DFT results

We ran HSE06 on the (110) face of tetragonal Ru₅ScZr₄ (space group P4/mmm, No. 123) (film 4.6 angstroms in thickness) (remark: doubtful) and found that its electronic DOS in a window of about ±0.2 eV centered on the Fermi energy is 0.604 states/eV per atom.

When orthorhombic MnTa₂W (space group Pmma, No. 51) is calculated with MACE-MPA-0 (machine-learned potential) (remark: without LO-TO splitting), the highest phonon wavenumber at q = 0 (without LO–TO splitting) is 263 1/cm.